Simulation summary

compound; symmetry; method; calculated energy gap [eV]
α-NaOH; -; hybrid DFT (HSE06); 4.81
LaBi(PO4)2; I-4m2; hybrid DFT (HSE06); 6.09
RbAcS2; R-3m; DFT (r2SCAN); 3.24
WTeO6; R-3; hybrid DFT (HSE06); 3.45